1. Br3 F6 Nb1 (No. 2): r2SCAN+rVV10 electron effective mass 4.10 m0
2. τ-Hf2Ni21B6: r2SCAN meta-GGA average Bader volume per Hf atom 12.1 Å³, average Bader volume per Ni atom 10.5 Å³, average Bader volume per B atom 7.2 Å³
3. MgMn2(PO4)2 (P1): r2SCAN+U magnetic ordering (Curie) temperature 21 K, mean-field estimate of the ordering temperature 37 K, Curie–Weiss temperature -41 K, energy width of the spin-wave spectrum 4.1 meV
4. CsRh2As2 (I4/mmm): r2SCAN meta-GGA bulk elastic modulus 52 GPa
5. Co2 Fe1 Ir1 (No. 123): r2SCAN meta-GGA real part of the dielectric constant at a wavelength of 633 nm -3.9, dielectric loss factor ε″ at 633 nm wavelength 22
6. C2HCuN4O2 (No. 19): r2SCAN+rVV10 shifted to the HSE06 gap refractive index along the a axis at 589 nm 2.96, real part of the refractive index for E ∥ b at 589 nm 3.28, n (E ∥ c, λ = 589 nm) 3.82
7. Al1 Ga2 Zr1 (No. 119): r2SCAN meta-GGA ħω_p 5.05 eV, rms Fermi velocity ⟨v_F²⟩^(1/2) 7.90 ×10⁵ m/s, figure of merit ρ_0λ 15.7 ×10⁻¹⁶ Ω m², smallest principal plasma frequency 4.68 eV, plasma frequency along the direction where it is highest 5.23 eV, ρ_0λ along the best axis 15.1 ×10⁻¹⁶ Ω m²
8. Sr2Pt3AuZn4 (P-4m2): r2SCAN meta-GGA absorption cross section per unit volume of a small sphere in water from 400 to 700 nm 24 μm²/μm³, absorption cross section per unit volume of a small sphere in water from 700 to 1350 nm 5.0 μm²/μm³
9. Co2 Er1 Si2 (No. 139): r2SCAN meta-GGA reflectance at 450 nm 41 %, reflectance at 550 nm 43 %, reflectance at 633 nm 50 %, reflectance at 650 nm 51 %
10. ordered Zr0.5Ti0.5Ta0.5Nb0.5 (No. 216): r2SCAN meta-GGA Zr 4d orbital occupancy per atom 3.2, centroid of the occupied Zr 4d PDOS (E_F = 0) -1.59 eV, Ti 3d orbital occupancy per atom 2.8, centroid of the occupied Ti 3d PDOS (E_F = 0) -1.25 eV, Ta 5d orbital occupancy per atom 4.0, centroid of the occupied Ta 5d PDOS (E_F = 0) -1.51 eV
11. Sn4SiSe6 (Cc): r2SCAN+rVV10 shifted to the HSE06 gap computed excess of the optical onset over the energy gap 0.07 eV, lowest photon energy with direct absorption coefficient α_dir ≥ 10 μm⁻¹ 1.67 eV, direct absorption coefficient at 589 nm 27 per μm, ideal solar cell efficiency for a 0.5 μm thick absorber with direct absorption only 28.6 %
12. Co1 Cu1 Pd1 (No. 129): r2SCAN meta-GGA principal component of the electric field gradient at the cobalt site 0.48 ×10²¹ V/m², quadrupole asymmetry parameter for cobalt 0.00, Co quadrupolar coupling magnitude 4.83 MHz, maximum cobalt nuclear quadrupole resonance (NQR) frequency 1.03 MHz, principal component of the electric field gradient at the palladium site -0.01 ×10²¹ V/m², principal component of the electric field gradient at the copper site -0.49 ×10²¹ V/m²
13. Co1 In1 La3 (No. 167): r2SCAN meta-GGA shortest La–Co bond length 2.65 Å, shortest La–In bond length 3.58 Å
14. rubidium tetrafluoroberyllate (No. 62): r2SCAN meta-GGA electron effective mass 0.51 m0
15. Cr1 Hf1 Ta1 (No. 74): r2SCAN meta-GGA DOS(E_F) (with SOC) 1.09 per eV per atom, cohesive energy E_c including the spin-orbit interaction 5.62 eV atom⁻¹
16. C1 O2 Y3 (No. 71): r2SCAN meta-GGA elastic stiffness C11 293 GPa, elastic stiffness C12 67.3 GPa, elastic stiffness C13 86.5 GPa, elastic stiffness C22 327 GPa, elastic stiffness C23 66.3 GPa, elastic stiffness C33 272 GPa